We ran r²SCAN on SrLaAg2Sb2 in No. 164 and found that its formation energy per atom is -0.87 eV per atom.
When ordered Mg0.25Cd0.25Zn0.5O in No. 121 is calculated with r²SCAN+D3(BJ) (remark: doubtful: it includes the strain energy of another functional's geometry), the formation energy per atom is -1.81 eV per atom.
When Sr2SnO3Se in No. 40 is calculated with HSE06, the formation energy per atom is -2.07 eV per atom.
We ran HSE06 on Nb2MoRu4Cu in No. 123 and found that its formation energy per atom is -0.20 eV per atom.
We ran HSE06 on Pd2Au8InSn in No. 2 and found that its formation energy per atom is -0.19 eV per atom.
We ran PBEsol on Ta2Al in I4/mmm and found that its formation energy per atom is -0.11 eV per atom. Experiment gives Ta2Al (P42/mnm) a formation enthalpy of -34.2 kJ/mol (298 K, Knudsen effusion mass spectrometry).
When half-Heusler LiAlGe is calculated with PBEsol, the formation energy per atom is -0.30 eV per atom.
When BaSbAs in No. 38 is calculated with r²SCAN, the formation energy per atom is -0.94 eV per atom.
We ran SevenNet-l3i5 (machine-learned potential) on HfZr2VN4 in No. 47 and found that its formation energy per atom is -1.50 eV per atom.
We ran r²SCAN on HfPt2 in I4/mmm and found that its formation energy per atom is -1.11 eV per atom.
We ran r²SCAN+rVV10 on CsPbBr3 (cesium lead bromide) in No. 167 and found that its formation energy per atom is -1.66 eV per atom.
When Ge2TeSe6 in No. 12 is calculated with r²SCAN (remark: doubtful: it includes the strain energy of another functional's geometry), the formation energy per atom is -0.09 eV per atom.
When Hf2AlB6 in No. 191 is calculated with PBEsol, the formation energy per atom is -0.68 eV per atom.
When HfFeIrGa in No. 216 is calculated with PBEsol, the formation energy per atom is -0.59 eV per atom.
When Hf2NiAu in No. 99 is calculated with revTPSS (remark: doubtful: it includes the strain energy of another functional's geometry), the formation energy per atom is -0.41 eV per atom.
When Ba2HgCu in No. 160 is calculated with AM05, the formation energy per atom is -0.20 eV per atom.
When BaAg2SiSe4 in No. 23 is calculated with HSE06, the formation energy per atom is -0.93 eV per atom.
We ran LDA on AgMnInTe3 in No. 1 (remark: doubtful: it includes the strain energy of another functional's geometry) and found that its formation energy per atom is -0.02 eV per atom.
We ran GAM on Sc2Se3 in C2/m and found that its formation energy per atom is -1.19 eV per atom.
When V2MoN3 in No. 155 is calculated with r²SCAN, the formation energy per atom is -1.11 eV per atom.
When La2TeSeS in No. 10 is calculated with r²SCAN+D3(BJ), the formation energy per atom is -2.07 eV per atom.
When CoZnSi in No. 11 is calculated with r²SCAN-L (remark: doubtful: it includes the strain energy of another functional's geometry), the formation energy per atom is -0.18 eV per atom.
When BaPb2I6 in No. 166 is calculated with rVV10, the formation energy per atom is -1.35 eV per atom.
We ran r²SCAN+rVV10 on GeAl2ZrO6 in No. 164 and found that its formation energy per atom is -2.69 eV per atom.
We ran HSE06 on Sc2NiPd in No. 123 and found that its formation energy per atom is -0.77 eV per atom.
When Ta5W in No. 123 is calculated with PET-OMat-S (machine-learned potential), the formation energy per atom is -0.03 eV per atom.
We ran r²SCAN on BaMgSe2O6 in R-3 and found that its formation energy per atom is -1.90 eV per atom.
When HfO2 (hafnium oxide) in No. 12 is calculated with PBEsol, the formation energy per atom is -3.48 eV per atom. In experiments on HfO2 (phase not stated), the formation enthalpy is -1140 kJ/mol (293 K).
We ran MACE-MPA-0 (machine-learned potential) on BaLa2O3 in No. 164 and found that its formation energy per atom is -2.84 eV per atom.
We ran HSE06 on Fe5SiAs in No. 123 (remark: doubtful: it includes the strain energy of another functional's geometry) and found that its formation energy per atom is 0.08 eV per atom.
We ran PBEsol on ordered AgInSe1.5S0.5 in No. 5 and found that its formation energy per atom is -0.39 eV per atom.
We ran LDA on KCu3SSe in P3m1 and found that its formation energy per atom is -0.43 eV per atom.